First-principles data

r2SCAN run on Σ85 (11 7 0)[001] symmetric tilt grain boundary in bcc W finished: shortest distance between two tungsten atoms = 2.47 Å